Simulation summary

Q: What does r2SCAN+SOC give for VAgGa (space group P4/nmm)?
A: The N(E) within ~0.4 eV of EF is 0.453 states/eV per atom.

Q: What does rev-vdW-DF2 give for Fe3MnNi2Pt6 (space group C2/m) (remark: not the ground state)?
A: The N(E) within ~0.4 eV of EF is 1.040 states/eV per atom, the spin polarisation in the vicinity of the Fermi level is -41.61 % and the highest spin magnetic moment among all atomic sites is 3.457 Bohr magnetons.

Q: What does GGA-PBEsol give for a gadolinium dopant on a lanthanum site (Gd_La) in CuIn3La3Pt2 (space group P31m) (1 in 9)?
A: The N(E) within ~0.4 eV of EF is 0.568 states/eV per atom, the spin polarisation in the vicinity of the Fermi level is -3.04 %, the total spin magnetic moment of the cell is 7.077 Bohr magnetons and the highest spin magnetic moment among all atomic sites is 6.952 Bohr magnetons.

Q: What does r2SCAN+rVV10 give for Co substituting for Si in Fe3Si (space group Fm-3m) (1 in 8)?
A: The N(E) within ~0.4 eV of EF is 0.724 states/eV per atom, the spin polarisation in the vicinity of the Fermi level is -42.13 %, the total spin magnetic moment of the cell is 55.48 Bohr magnetons and the highest spin magnetic moment among all atomic sites is 2.643 Bohr magnetons.

Q: What does GGA-PBEsol give for an antimony dopant on a tin site (Sb_Sn) (next to 3 S, 2 Se and 1 Te) in ordered SnS0.75Se0.5Te0.75 (space group Cm) (1 in 8)?
A: The N(E) within ~0.4 eV of EF is 0.326 states/eV per atom.

Task: estimate the r²SCAN result for a silicon dopant on an aluminum site (Si_Al) (next to 8 Al and 4 Zr) in Al5Ti2Zr (space group I4/mmm) (1 in 25).
Answer: N(E) within ~0.4 eV of EF 0.480 states/eV per atom

Task: estimate the r²SCAN result for Ge substituting for Sn in LaIr2SnSb (space group Cmme) (1 in 6).
Answer: N(E) within ~0.4 eV of EF 0.566 states/eV per atom

Task: estimate the r²SCAN result for a neutral arsenic vacancy defect (v_As) in As2Au4Sr (space group P4_2/mnm) (28-atom cell).
Answer: N(E) within ~0.4 eV of EF 0.279 states/eV per atom

Task: estimate the LDA result for a rhenium dopant on a nickel site (Re_Ni) in CsCl-type nickel monoaluminide (1 in 16).
Answer: N(E) within ~0.4 eV of EF 0.448 states/eV per atom

Task: estimate the SG4 result for a neutral aluminum vacancy defect (v_Al) in Al3CuNiPt3 (space group R3) (32-atom cell).
Answer: N(E) within ~0.4 eV of EF 0.414 states/eV per atom

Q: What does r²SCAN give for a niobium dopant on a vanadium site (Nb_V) in paramontroseite vanadium dioxide (1 in 8)?
A: The N(E) within ~0.4 eV of EF is 0.402 states/eV per atom, the spin polarisation in the vicinity of the Fermi level is 99.98 %, the total spin magnetic moment of the cell is 8 Bohr magnetons and the highest spin magnetic moment among all atomic sites is 1.168 Bohr magnetons.

Task: estimate the r2SCAN-L result for Ge6Mo2Ti (space group C222).
Answer: N(E) within ~0.4 eV of EF 0.405 states/eV per atom

Q: What does SCAN+rVV10 give for AlTeZr (space group P4/nmm)?
A: The N(E) within ~0.4 eV of EF is 0.642 states/eV per atom.

Q: What does HSE give for Sb3Sn4Te (space group Cmmm)?
A: The N(E) within ~0.4 eV of EF is 0.411 states/eV per atom.

Q: What does HISS give for a rhenium dopant on a tantalum site (Re_Ta) (7-fold site) in B4Ta3 (space group Immm) (1 in 15)?
A: The N(E) within ~0.4 eV of EF is 0.242 states/eV per atom.

Task: estimate the r²SCAN result for a neutral native yttrium interstitial (Y_i) in B2IrN2NiY2 (space group P-4m2) (32-atom cell).
Answer: N(E) within ~0.4 eV of EF 0.284 states/eV per atom